We ran PBE on Bi₂GeSnTe₅ (Cm) (remark: doubtful: it includes the strain energy of another functional's geometry) and found that its formation enthalpy is -0.1 eV/atom.

We ran revTPSS on AuSbSe₂ (P3m1) (remark: doubtful: it includes the strain energy of another functional's geometry) and found that its formation enthalpy is 0.1 eV/atom.

When HgSbSe₂ (R-3m) is calculated with PBEsol, the formation enthalpy is -0.2 eV/atom.

We ran PBEsol on the lead cadmium sulfide PbCdS₂ (Cm) and found that its formation enthalpy is -0.5 eV/atom.

When the tantalum zirconium titanium silicide TaZrTi₂Si₄ (Pm) is calculated with PBEsol, the formation enthalpy is -0.8 eV/atom.

We ran PBE on the magnesium zinc oxide MgZnO₂ (Pmn2₁) and found that its formation enthalpy is -2.0 eV/atom.

When O₂PbSSn (P4/mmm) is calculated with PW91 (remark: doubtful: it includes the strain energy of another functional's geometry), the formation enthalpy is -0.9 eV/atom.

We ran PBEsol+D3(BJ) on 6H-CGe (started as P63mc) and found that its formation enthalpy is 0.3 eV/atom.

We ran PET-OMat-S (machine-learned potential) on NaLaBiI (P4/mmm) and found that its formation enthalpy is -1.1 eV/atom.

We ran PET-OMat-S (machine-learned potential) on the nickel zinc silicide Ni₅Zn₄Si (P4/mmm) and found that its formation enthalpy is -0.3 eV/atom.

When MoSe₂Te₂W (P-6m2) is calculated with optB88-vdW, the formation enthalpy is -0.3 eV/atom.

We ran revTPSS on GeNi₄Si₃ (R3) and found that its formation enthalpy is -0.5 eV/atom.

When TiNb intermetallic (I4₁/amd) is calculated with MACE-MPA-0 (machine-learned potential), the formation enthalpy is 0.0 eV/atom.

We ran LDA on CGeSiSn (R3m) and found that its formation enthalpy is 0.2 eV/atom.

In the lab, O2Sn (P42/mnm) shows a formation enthalpy of -1.97 eV/atom. We ran LDA on α-PbO2-type O₂Sn (remark: doubtful: it includes the strain energy of another functional's geometry) and found that its formation enthalpy is -1.9 eV/atom.

When Co3Ru3Ni2 (Pmm2) is calculated with PET-OMat-S (machine-learned potential), the formation enthalpy is 0.1 eV/atom.

When the indium gallium scandium nitride InGaSc₂N₄ (P-42m) is calculated with PET-OMAD-S+D3(BJ) (machine-learned potential), the formation enthalpy is -1.0 eV/atom.

When the manganese cadmium sulfide MnCd₂S₃ (I-4m2) is calculated with MACE-MPA-0 (machine-learned potential), the formation enthalpy is -0.6 eV/atom.

We ran PET-OMAD-S (machine-learned potential) on Ta2MoZn (Fm-3m) and found that its formation enthalpy is 0.0 eV/atom.

We ran LDA on 2H-CuInO2 (P63/mmc) and found that its formation enthalpy is -1.4 eV/atom.

In the lab, CuCl2 (C2/m) shows a formation enthalpy of -218 kJ/mol, or -0.753 eV/atom (298 K). When CuCl2 (Fm-3m) is calculated with PBE+D3(BJ), the formation enthalpy is -0.1 eV/atom.

In the lab, BP (cubic, F-43m) shows a formation enthalpy of -115.5 kJ/mol, or -0.5985 eV/atom (298 K). We ran PET-OMat-S+D3(BJ) (machine-learned potential) on wurtzite BP (P6₃mc) and found that its formation enthalpy is -0.4 eV/atom.

We ran PET-MAD-S 1.6 (machine-learned potential) on C₄NbSi₃ (P3m1) and found that its formation enthalpy is -0.1 eV/atom.

We ran PBEsol on Hg₃S₂Se (P3m1) and found that its formation enthalpy is -0.2 eV/atom.

We ran MACE-MPA-0 (machine-learned potential) on the hafnium zirconium oxide HfZrO₄ (Pban) and found that its formation enthalpy is -3.6 eV/atom.

We ran PBE+U on the barium cobalt chromium oxide BaCo₂Cr₂O₈ (R-3) and found that its formation enthalpy is -1.9 eV/atom.

When the vanadium nitride V₃N₅ (Cmcm) is calculated with revPBE, the formation enthalpy is -0.7 eV/atom.

When Cl₅ILi₆ (Cmmm) is calculated with PET-OMAD-S (machine-learned potential), the formation enthalpy is -1.7 eV/atom.

We ran r²SCAN on the strontium titanium zirconium oxide SrTi₂ZrO₆ (R32) (remark: doubtful: it includes the strain energy of another functional's geometry) and found that its formation enthalpy is -3.2 eV/atom.

When the tantalum vanadium oxide TaVO₅ (P2/m) is calculated with r²SCAN, the formation enthalpy is -2.7 eV/atom.

We ran RPBE on the tantalum tungsten molybdenum phosphide TaWMo₂P₄ (Pmm2) and found that its formation enthalpy is -0.6 eV/atom.

When Fe₂Co₂PtNi intermetallic (P4/mmm) is calculated with MACE-MPA-0 (machine-learned potential), the formation enthalpy is 0.0 eV/atom.